crystal	symmetry	case	functional	remark	result
rutile TiO2, clean (110) surface	-	ordered monolayer of the sulfonic acid C18H38O3S (R-SO3H → RSO3* + H*, R = octadecyl, H* on a surface anion), 5.23 molecules per nm², 2 per cell	rev-vdW-DF2	this kind of calculation missed its lab check; sensitive to the slab's thickness; such changes were mostly too negative; not every molecule is bonded to the surface; protons moved, so the layer isn't quite the equation's product	work function shift ΔΦ on coating (vacuum-level step, excluding band bending) -0.99 eV
monoclinic Ni3Sn4	C2/m	-	r2SCAN with spin–orbit coupling	not checked against measurements	(ħω_p,xx)² along a 16.8 eV²; ħ²ω_p,yy² (along b) 33.0 eV²; square of the intraband plasma energy, zz component 20.3 eV²
Ga dangling bond (backed by two As and one O) with added OH near the interface of Al2O3 on Ga-terminated GaAs(001)	-	0.5 Å into the GaAs from interface 2, the lower cation-terminated (001) face of GaAs against Al2O3	HISS	one site in one model; the site was built around H, so may be tight; a lower structure may be missing; not checked against measurements	energy released on binding a free OH radical (positive if bound), charge 0 throughout 4.29 eV; energy released on binding a free OH radical, EF at the VBM of GaAs 3.25 eV; ΔEb (positive if bound) vs. free •OH, EF = (E_VBM + E_CBM)/2 of GaAs 4.06 eV; binding energy (bound if positive) w.r.t. the free OH radical, n-type limit with EF at the CBM of GaAs 4.01 eV
hexagonal NbSi2	P6222	V_Nb–B complex	PBEsol on rescaled r2SCAN geometries	not checked against measurements	log₁₀ cv for 50% B trapping at 100 °C (cv in vacancies per host atom) -7.3; log₁₀ cv for 50% B trapping at 400 °C (cv in vacancies per host atom) -4.5; log₁₀ cv for 50% B trapping at 800 °C (cv in vacancies per host atom) -3.2
m-HfO2	-	Ti–N defect pair (Ti_{Hf}–N_{i}), net spin 0 μB at charge +3 and 1 μB at charge +2, in a metastable form at charge +2	r2SCAN meta-GGA	it has rearranged away from the named sites; this method missed its lab check	E(3+/2+) - E_VBM 2.74 eV; E_CBM - E(3+/2+) 1.85 eV
single Ga adatom on the W(110) surface	-	-	r2SCAN+rVV10	-	d_min(adatom–W) at the saddle point of the lowest-energy hopping path 2.56 Å; transition-state height above the clean surface's topmost atom, for the lowest-barrier hop 2.11 Å; QTAIM (Bader) charge at the saddle point of the lowest-barrier hop 0.00 e; abs(ms) of the adatom from Hirshfeld partitioning, saddle point of the lowest-barrier hop 0.00 μ_B
periclase (MgO)	-	C-on-O substitution (C_{O}), net spin 0 μB at charge +6 and 1 μB at charge +5	DD-r2SCAN	it has rearranged away from the named sites; one charge is never the lowest (negative U); an unsure charge correction; such barriers missed their lab check, and real ones can be far lower	Eb,p (classical, CC diagram, q = +5 before capture) 0.25 eV; nonradiative hole capture barrier in the Marcus approximation, charge state +5 before capture 0.20 eV
amorphous In-Ga-Zn oxide (In:Ga:Zn = 1:3:2)	-	O atom (bonded to 2 Ga and 2 Zn; 3.13 Å from the defect) at interstitial H (charge -1; as a hydroxyl; nearest metals Zn at 2.4 Å, Ga at 2.4 Å, In at 2.7 Å, Zn at 2.8 Å and Zn at 2.8 Å)	r2SCAN meta-GGA	such values missed their lab check; a learned potential made the glass; metals trap two of the electrons, and in HSE06 such forms are almost never as stable as charge +1	¹⁷O quadrupolar coupling constant C_Q -3.16 MHz; η (EFG) 0.88
freestanding Hf0.5Zr0.5O2 membrane with (-111) faces and 6 cation layers, derived from the monoclinic P21/c polymorph	-	Hf and Zr in alternate planes, 2×1 cell, bare, doped with 2 Y for Hf and 1 O vacancy per 88 Å² cell, dopants in the middle layers	one-shot HSE06 on r2SCAN+rVV10 orbitals and geometries	not checked against measurements; the k-mesh can miss a band edge	ionisation potential referenced to the higher of the two faces' vacuum levels 7.63 eV; ionisation energy on the lower-vacuum-level side 7.47 eV; electron affinity referenced to the higher of the slab's two vacuum levels 2.70 eV; electron affinity of the surface with the lower vacuum level 2.53 eV; calculated electronic band gap (counting any surface states) 4.93 eV
bare Re(0001) surface	-	ordered monolayer of the amine C18H39N (R-NH2 → RNH2*, R = octadecyl), 3.81 molecules per nm², 1 per cell	optB88-vdW on rev-vdW-DF2 geometries	this kind of calculation missed its lab check; such changes were mostly too negative; noisy by about 0.05 eV	work-function modification Δϕ due to the coating -2.64 eV
Ni(tmeda)Cl adsorbed on Al-terminated Ni2Al3(10-11)	-	tmeda: tetramethylethylenediamine	rev-vdW-DF2	-	shortest Ni-Al distance (adsorbate Ni, surface Al) 2.34 Å; shortest N-Al distance (adsorbate N, surface Al) 2.27 Å; shortest Cl-Al distance (adsorbate Cl, surface Al) 2.32 Å; intramolecular Ni–N bond length of the adsorbed species 2.11 Å; r_max(C–N), adsorbate-internal bonds 1.50 Å; C–C bond distance in the adsorbate 1.52 Å
isolated F atom on unsupported monolayer WSe2 (1H phase) with one upper-surface Se vacancy	-	where it lands from above	rev-vdW-DF2 on r2SCAN+rVV10 geometries	-	total magnetic moment μ_tot (spin contribution) 1 μ_B
wurtzite AlN	-	Sc–Ti defect pair (Sc_{Al}–Ti_{Al}), in its lowest form at each charge	DD-r2SCAN	not checked against measurements	lowest of the three principal elastic dipole components, charge +1, Fermi level pinned to the VBM (positive = lattice dilation) 12.7 eV; intermediate principal component of the defect elastic dipole in charge state +1, Fermi energy at the valence-band maximum, positive for a defect that expands the host 13.1 eV; largest principal value of the elastic dipole tensor in charge state +1 with the Fermi level at the VBM (positive for lattice expansion) 14.2 eV
hexagonal ZrB2	P6/mmm	Fe diffusion via vacancies, on Zr's site, paired with a vacancy of Zr	optB86b-vdW on r2SCAN geometries	the same calculation in r2SCAN missed its lab check; may not be converged with the cell's size	diffusion activation energy at constant vacancy concentration 4.59 eV
AbC AcB-stacked PtSSe on HfS2, with PtSSe ordered Se-Pt-S from the bottom	-	sites lettered from the bottom, anions in capitals, strained to a common lattice	r2SCAN+rVV10	not checked against measurements	vdW gap d_vdW (atomic plane to atomic plane) 3.114 Å; ΔV (top vacuum − bottom vacuum) -732.4 mV; ω_shear (rigid layers) 15.0 1/cm; rigid-layer breathing mode frequency 29.2 1/cm; interlayer electron transfer (bottom to top) -0.29 ×10¹² cm⁻²
BH2 adsorbed on the (321) face of molybdenum with an existing adlayer of 1.8 acac/nm²	-	1.67 nm² cell, acac: acetylacetonate	RPBE//rev-vdW-DF2	the same calculation in rev-vdW-DF2 missed its lab check on clean surfaces; the layer has a lower arrangement that the search missed	E_form using BH3 gas and H2 gas as references -2.32 eV